Calculated properties

According to TASK on r2SCAN geometries, β-Ga2O3 (C2/m) with Ta on 8.33% of the Ga sites (3.2×10²¹ cm⁻³) (periodic array of neutral dopants, site beside 6 O, at the undoped r2SCAN lattice, no spin-orbit coupling) (remark: the same calculation in HSE06 missed its lab check; dopant states pin the Fermi level, so the carrier count is an estimate) has a theoretical change in the gap between the host-like VBM and CBM on doping of 0.138 eV.
According to DFT (r2SCAN), C2/m β-Ga2O3 with 8.33% W-for-Ga substitution (3.2×10²¹ dopants per cm³) (ordered neutral dopants, site CN = 6 (O neighbors), undoped-host lattice (r2SCAN), site sym. m, w/o SOC) (remark: the same calculation in HSE06 missed its lab check; dopant states pin the Fermi level, so the carrier count is an estimate) has a theoretical change in the gap between the host-like VBM and CBM on doping of 0.308 eV.